DFT results

1. AuCu3-type Pd3Lu: LDA DOS within ~0.2 eV of E_F 0.630 states/eV per atom, mean Fermi velocity ⟨v_F⟩ 3.926 10⁵ m/s